Calculated properties

[r2SCAN on HSE06 geometries] zinc-blende Si0.5Ge0.5 (F-43m), B–vacancy complex (BSi–VSi), an ordered alloy, charge 0, spin 1/2, about Cs symmetry, nucleus: Ge with 3 Si at 2.40 to 2.41 Å, with the most spin (remark: the isotropic part lacks core polarization): isotropic ⁷³Ge hyperfine coupling a = -157 MHz, axial ⁷³Ge hyperfine coupling b (A∥ = a + 2b) = -18.3 MHz